Simulation summary

Calculations on Lu on Hf's site next to Sn on Hf's site in monoclinic HfO2 (P21/c) (charge 0, spin 1/2, about C1 symmetry, nucleus: Hf with 7 O at 2.03 to 2.21 Å, 2.21 Å from the atom with the most spin) with HSE06 hybrid DFT (remark: the isotropic part lacks core polarization) yield a smallest-magnitude principal value of the ¹⁷⁷Hf hyperfine tensor of -9.10 MHz, a hafnium-177 hyperfine interaction tensor eigenvalue with the middle absolute value of -9.68 MHz and a principal component of A(¹⁷⁷Hf) with the largest absolute value of -10.8 MHz.

Calculations on sulfur replacing oxygen in ordered Hf₀.₅Zr₀.₅O₂ (Pc) (polar orthorhombic phase, Hf and Zr in alternate (001) planes, charge +1, spin 1/2, on the O site with 2 Hf and 1 Zr at a mean 2.11 Å, about C1 symmetry, nucleus: Hf with 6 O at 2.03 to 2.25 Å and 1 S at 2.37 Å, 2.37 Å from the atom with the most spin) with HSE06 hybrid DFT (remark: this charge is never the stable one; the isotropic part lacks core polarization) yield a smallest-magnitude principal value of the ¹⁷⁷Hf hyperfine tensor of -13.3 MHz, a hafnium-177 hyperfine interaction tensor eigenvalue with the middle absolute value of -13.6 MHz and a principal component of A(¹⁷⁷Hf) with the largest absolute value of -15.6 MHz.

With HSE06 hybrid DFT, we obtain for a sulfur–hafnium defect pair (S_O–Hf_Si) in alpha-quartz silica (P3₂21) (charge +3, spin 1/2, about C1 symmetry, nucleus: Hf with 6 O at 1.89 to 2.56 Å, part of the defect, 3.84 Å from the atom with the most spin) (remark: the isotropic part lacks core polarization) a smallest-magnitude principal value of the ¹⁷⁷Hf hyperfine tensor of -0.52 MHz, a hafnium-177 hyperfine interaction tensor eigenvalue with the middle absolute value of -0.96 MHz and a principal component of A(¹⁷⁷Hf) with the largest absolute value of -1.21 MHz.

With HSE06 hybrid DFT, we obtain for a titanium–phosphorus defect pair (Ti_Hf–P_Si) in tetragonal hafnium silicate (I4₁/amd) (charge -3, spin 1, about C1 symmetry, nucleus: Hf with 8 O at 2.11 to 2.35 Å, 3.55 Å from the atom with the most spin) (remark: hardly checked against measurements for such a metal; the isotropic part lacks core polarization) a smallest-magnitude principal value of the ¹⁷⁷Hf hyperfine tensor of 4.56 MHz, a hafnium-177 hyperfine interaction tensor eigenvalue with the middle absolute value of 4.84 MHz and a principal component of A(¹⁷⁷Hf) with the largest absolute value of 5.02 MHz.

With HSE06 hybrid DFT, we obtain for Hf on Si's site next to Hf on Si's site in beta-Si3N4 (P63/m) (charge -1, spin 1/2, about C1 symmetry, nucleus: Hf with 5 N at 1.98 to 2.79 Å, part of the defect and with the most spin, mean of 2 alike) (remark: hardly checked against measurements for such a metal; the orbital term is left out, and may be large; the isotropic part lacks core polarization) a smallest-magnitude principal value of the ¹⁷⁷Hf hyperfine tensor of 16.2 MHz, a hafnium-177 hyperfine interaction tensor eigenvalue with the middle absolute value of 24.7 MHz and a principal component of A(¹⁷⁷Hf) with the largest absolute value of 69.4 MHz.

With HSE06 hybrid DFT, we obtain for a silicon–hafnium defect pair (Si_Al–Hf_Al) in wurtzite aluminum nitride (P6₃mc) (charge +1, spin 1/2, about C1 symmetry, nucleus: Hf with 5 N at 2.02 to 2.76 Å, part of the defect and with the most spin) (remark: hardly checked against measurements for such a metal; sensitive to the k-mesh; rough, as it's sensitive to the k-mesh; the orbital term is left out, and may be large; the isotropic part lacks core polarization) a smallest-magnitude principal value of the ¹⁷⁷Hf hyperfine tensor of 6.08 MHz, a hafnium-177 hyperfine interaction tensor eigenvalue with the middle absolute value of -10.5 MHz and a principal component of A(¹⁷⁷Hf) with the largest absolute value of 18.9 MHz.